Calculated properties

At the DFT (r2SCAN) level, a (110) film of GaAlN2 (about 8 Å thick ({100} on the underlying cubic axes)) shows an E_vac − E_VBM of 4.4 eV.
At the PBE0@PBE level, a film with its surfaces parallel to the (110) planes of SrCa2F6 (strontium calcium fluoride) (t_film ≈ 10 Å, surface ∥ parent {111}_cubic, outermost F → Cl) shows an E_vac − E_VBM of 10.0 eV.